Computed values

Crystal & Symmetry & Case & Functional & Remark & Result \\
\hline
a-InGaZnO (In:Ga:Zn = 10:1:1) & - & O atom (neighbours In at 2.11 Å (which has 5 O), In at 2.17 Å (5 O), In at 2.17 Å (6 O), In at 2.18 Å (6 O)), no defects, quench #6, broadening = 1 eV, energy calibrated to expt. ZnO peak & r2SCAN with half a core hole & not checked against measurements; a learned potential made the glass & maximum cross-section σ$_{max}$ of the 1st of 4 O K-edge absorption peaks 1.08 Mb; peak absorption cross section at the oxygen K edge (2nd peak out of 4) 0.88 Mb; O K-edge absorption cross section at the 3rd of 4 peaks 0.90 Mb; peak absorption cross section σ$_{peak}$ at the oxygen K edge (4th peak out of 4) 0.40 Mb \\
unsupported (0001) nanosheet of 6 cation layers taken from the wurtzite polymorph of AlN (P6_3mc) & - & 2×2 cell, adsorbates: NH$_{2}$⁻ (positive face) and H⁺ (negative face), coverage 3 per 33 Å² on each face & LDA on r2SCAN+rVV10 geometries & not checked against measurements; the bare film is only metastable & energy of reaction of the pristine film with NH$_{3}$, per charge pair formed on its faces (negative if exothermic) -4.532 eV \\
tetragonal strontium titanium oxide & I4/mcm, No. 140 & point defect $\mathrm{Pt_{Ti}}$, charge +1, spin 1/2, about C1 symmetry, nucleus: Ti with 6 O at 1.84 to 2.07 Å, 3.98 Å from the atom with the most spin & r2SCAN on HSE06 geometries & not checked against measurements; some of the distortion may be the host's own & nuclear quadrupole coupling constant C$_{Q}$ of ⁴⁷Ti 8.06 MHz \\
hydroxylated ($\bar{1}$11) face of monoclinic-phase HfO$_{2}$ bearing 2.3 terminal and 2.3 bridging OH groups per square nanometer & - & C atom (in C9H23HfN3; bonded to 3 H and N; one of 3 alike) of the adsorbed product of the step O-Hf(NEtMe)3* + O → O-Hf(NEtMe)2(NMeCHMe)* + OH (earlier: Hf(NEtMe)4 binds at O-H and loses NEtMe as HNEtMe), surface coverage 0.76 nm⁻² & PBEsol ΔSCF on r2SCAN+rVV10 geometries & not checked against measurements; the product may have lower forms & C 1s CLS referenced to C bonded to 3 H and N in free Hf(NMeEt)4, average of 4 like atoms -0.60 eV \\
luzonite Ga$_{0.75}$Al$_{0.25}$As & P$\bar{4}$3m, No. 215 & point defect $\mathrm{Sn_{As}}$, chemically ordered alloy & HSE06 & unreliable, as a larger cell changes the relaxation energy greatly; not checked against measurements & structural relaxation energy after a defect of charge 0 captures an electron 0.29 eV; average vibrational quantum for electron capture by a centre of charge 0 32 meV \\
a single Co adatom on two layers of pseudomorphic W on Ta(110) & - & - & transition-state theory on PBEsol with r2SCAN+rVV10's prefactor & not checked against measurements; the added element's arrangement is assumed & hopping rate per path in the easiest direction at 25 °C 280 s⁻¹; hopping rate per path in the easiest direction at 100 °C 27000 s⁻¹; hopping rate per path in the easiest direction at 250 °C 4.9e+06 s⁻¹; hopping rate per path in the easiest direction at 400 °C 8.7e+07 s⁻¹ \\
surface reaction CH$_{3}$CH(CH$_{3}$)OH_ads → CH$_{3}$CH(CH$_{2}$)OH_ads + H_ads on Mo(110) with 2.7 × 10¹⁴ cm⁻² of preadsorbed CH$_{2}$CHCH$_{2}$ & - & slab cell with a surface area of 1.12 nm² & harmonic transition-state theory on optB88-vdW//rev-vdW-DF2 & the same calculation in rev-vdW-DF2 missed its lab check on clean surfaces' barriers; may be too fast, as any rise to the separated fragments isn't counted & base-10 logarithm of the forward reaction rate constant in s⁻¹ at 200 °C 2.6; base-10 logarithm of the forward reaction rate constant in s⁻¹ at 300 °C 4.3; base-10 logarithm of the forward reaction rate constant in s⁻¹ at 400 °C 5.5 \\
reaction Rh(CH2CHCHCH2)(Cp)* → Rh(Cp)* + CH2CHCHCH2* on Rh(111) precovered with 1.9 (Cp) per nm² & - & slab cell with a surface area of 1.57 nm² & r2SCAN+rVV10//rev-vdW-DF2 & the same calculation in rev-vdW-DF2 missed its lab check on clean surfaces' barriers; an adsorbate's ring lies on the surface, and has nearly left its metal; an adsorbed state may be short-lived; the barrier may be too high, as the path starts above the reactants' lowest state; DFT didn't follow the whole path; the slab's lower magnetic state isn't used & E$_{TS}$ − E$_{IS}$, with the adsorbed reactant as initial state 1.24 eV \\
Ru_n cluster (n = 2) on silylated α-cristobalite SiO$_{2}$(101) (OSiMe3 coverage 2.4 nm⁻², OH coverage 2.4 nm⁻²) & - & most stable horizontal arrangement & r2SCAN+rVV10 & may include a change of the surface itself; an atom lies within the surface; the flat form isn't level & minimum Ru-Ru interatomic distance in the cluster 2.17 Å; d$_{min}$(H_surf) 1.86 Å; net Bader charge of the cluster 0.15 e; m$_{s}$ of the cluster (Hirshfeld, net) 3.9 Bohr magnetons; metal–support adhesion energy of the whole cluster, with the free cluster held in its adsorbed shape (positive if bound) 1.26 eV \\
dangling bond on a Si atom bound to one other Si and two O atoms in the vicinity of the SiO$_{2}$ interface on (110) Si$_{0.75}$Ge$_{0.25}$ pseudomorphic to Si & - & 1.4 Å into the amorphous SiO2 from interface 1, total charge 0, reaction: Si-H + HCl → Si-Cl + H2 & RPBE & one path at one site in one model; the products have a lower arrangement; not checked against measurements & energy of the reaction end point, taking the isolated charge-neutral passivated site plus HCl(g) as zero 0.84 eV \\
(100)-oriented Si$_{0.5}$Ge$_{0.5}$ with a bare surface (tilted dimers, p(2×2) superstructure) & - & Si atom (in SiH3; bonded to 3 H, and to Si of the surface) of reacted Si2H6 (split into SiH3 (on Si) and SiH3 (on Ge)), surface coverage 0.82 nm⁻² & r2SCAN ΔSCF on r2SCAN+rVV10 geometries & its lab check passed, but had no case like this; one random arrangement of the alloy; other products may be lower & binding energy E$_{b}$ of the silicon 2p3/2 level with respect to the vacuum level of the surface without adsorbates (calibrated to one measured line) 104.80 eV; Si 2p3/2 binding energy shift relative to the substrate peak 0.59 eV; initial-state contribution to the Si 2p3/2 core-level shift relative to the substrate peak -0.61 eV; relaxation contribution to the Si 2p3/2 chemical shift with respect to the substrate peak 1.20 eV \\
diamond cubic Si & Fd-3m & Bi on Si's site next to interstitial Si, charge 0, spin 1/2, about Cs symmetry, nucleus: Si with 4 Si at 2.33 to 2.37 Å, 5.27 Å from the atom with the most spin, mean of 2 alike & PBEsol on HSE06 geometries & - & atomic spin population (Voronoi partitioning) 0.013 electrons \\
reaction Ru(PhEt)(chd)* → Ru(cyclo[C(CH2CH2)CHCHCHCHCH])(chd)* + H* on Ru(10-15) precovered with 5.9 NH per nm² & - & 1.69 nm² cell, PhEt: ethylbenzene, chd: 1,3-cyclohexadiene & r2SCAN+rVV10//rev-vdW-DF2 & the same calculation in rev-vdW-DF2 missed its lab check on clean surfaces' barriers; a bond is so stretched that an adsorbate may be little more than its pieces; the layer rearranges into a higher form than its reference, and a lower one may exist; an adsorbate's ring lies on the surface, and has nearly left its metal; it may split as it lands; the search may have missed a lower arrangement of the layer & E$_{TS}$ − E$_{IS}$, with the adsorbed reactant as initial state 0.92 eV \\
zinc blende gallium(III) arsenide & F$\bar{4}$3m, No. 216 & point defect $\mathrm{Au_{i}}$, total spin moment of 1 μB in the 0 charge state and 0 μB in the -1 charge state, with a metastable structure in the -1 charge state & HISS & one charge is never the lowest (negative U); such values missed their lab check & vertical excitation energy from the defect level to the CBM, initial charge state -1 0.78 eV; vertical emission energy for radiative hole capture at charge state -1 0.94 eV; vertical photoionisation energy for hole release from charge state 0 1.72 eV \\
indium gallium zinc oxide (InGaZnO$_{4}$) & - & O PKA, layered, Ga/Zn-ordered structure, axes b < a < c, bonded to 2 Ga and 2 Zn, 182-atom cell at 0 K, kicked about 3° off [010], 33° from pointing at a bonded neighbour, on a line that passes 0.2 Å from the O atom 3.3 Å ahead & r2SCAN molecular dynamics & not checked against measurements & excess energy of the relaxed damaged cell over the undamaged cell following a recoil of 17.2 eV 5.80 eV \\
amorphous In-Zn oxide (In:Zn = 1:2) & - & Zn atom (bonded to 4 O; 2.91 Å from the defect) at an O vacancy holding one H (charge +1; as H on metal; the missing O was bonded to 2 In and 2 Zn; nearest metals Zn at 1.9 Å, In at 2.3 Å, Zn at 2.6 Å, In at 2.7 Å and Zn at 3.1 Å) & r2SCAN & such values missed their lab check; a learned potential made the glass; the sign means little, as η is near 1 & ⁶⁷Zn quadrupole coupling constant (C_Q) -16.0 MHz; EFG asymmetry parameter η 0.96 \\
sinoite (disilicon dinitride oxide) & - & point defect $\mathrm{Fe_{Si}}$, total magnetic moment 4 μB for q = 0 and 5 μB for q = -1 & DD-r2SCAN & such values missed their lab check & FWHM at 0 K of the luminescence from electron capture by a centre of charge 0 0.69 eV; emission FWHM at 0 K for hole capture in charge state -1 0.60 eV \\
hafnium diboride (HfB$_{2}$) & P6/mmm, No. 191 & Cl at a vacancy trap on the Hf sublattice, Cl with 4 B and 2 Hf neighbors & RPBE on rescaled r2SCAN geometries & not checked against measurements & interstitial Cl–vacancy binding energy without zero-point correction (positive = attractive) 7.31 eV; trapping energy of interstitial chlorine at the vacancy (positive if trapping is favourable, including r2SCAN zero-point energy) 7.35 eV \\
the reaction Ti(N(CH3)2)3Cp(g) + 2 SiH4(g) → TiSi2(s) + C2H4(g) + 3 HCN(g) + 6 CH4(g) & - & - & ωB97M(2) with measured sublimation enthalpies and rev-vdW-DF2's formation energy of the solid & the same calculation in ωB97M-V missed its lab check & enthalpy of reaction at 298 K -0.71 eV \\
CHCHCHCHCCHCH on the Al/Cu-terminated η2-CuAl(001) surface, with a the longest and b the shortest cell axis & - & - & r2SCAN+rVV10//rev-vdW-DF2 & the same calculation in rev-vdW-DF2 missed its lab check & formation energy with CH$_{4}$(g) and H$_{2}$(g) as reference states 9.26 eV \\
antipolar orthorhombic (Pbca) Hf0.5Zr0.5O2 with Ho on 12.5% of the cation sites and compensating vacancies on 3.12% of the O sites & - & stress-free, one quasi-random Hf14Zr14Ho4O62 cell & r2SCAN+rVV10 & not checked against measurements & minimum pseudocubic lattice parameter 5.061 Å; middle pseudocubic lattice parameter 5.125 Å; longest pseudocubic lattice parameter 5.258 Å \\
gaseous BMe2(Me-amd) & - & name: (N,N'-dimethylacetamidinato)dimethylborane & binary-encounter-Bethe (BEB) theory on G0W0 levels//ωB97X-D3(BJ) & not checked against measurements & peak position of the electron-impact ionization cross section 73 eV \\
reaction Ni(CH2CHCH2)(Cp)* → Ni(CH2CCH2)(Cp)* + H* on Ni-terminated δ-Ni2Si(100) (axes b < a < c) precovered with 22.9 Ni per nm² & - & slab cell with a surface area of 1.05 nm² & rev-vdW-DF2 & the program warned about an electronic state & length of the breaking C-H bond in the transition state 1.60 Å; rigid-slab imaginary frequency at the first-order saddle point, given as a positive number 979 cm^-1; net Bader charge of the adsorbate at the transition state -0.64 e; ZPE difference between transition state and initial state -0.14 eV \\
wurtzite AlN with Sr on 4.17% of the cation sites and Zr on 4.17% of the cation sites & - & stress-free, one quasi-random Al44Sr2Zr2N48 cell, uniform polarization reversal through the layered hexagonal structure & r2SCAN & the same calculation in r2SCAN+rVV10 missed its lab check; real films switch at far lower fields & forward intrinsic coercive field (maximum-slope estimate from the switching path) 30.4 MV/cm; ideal coercive field from the steepest point of the switching energy profile, backward 29.8 MV/cm \\